Computed values

rock-salt CsF [Fm-3m], +1.6% uniaxial strain along [001]
functional: rSCAN
harmonic mean of the directional hole effective masses: 1.942 m₀
strain energy: 1.804 meV atom⁻¹
tension-positive uniaxial stress: 0.665 GPa

Mg2Cd3Se3Te2 [R3m]
functional: PBEsol+D3(BJ)
harmonic mean of the directional hole effective masses: 0.262 m₀